When the (10-12) surface plane of Sc2SbTe (P6_3/mmc, no. 194) is calculated with r2SCAN+rVV10, the E_vac − EF is 3.0 eV.
We ran r²SCAN on the (001) surface of Hf2IrGe (P21/m) and found that its E_vac − EF is 2.9 eV.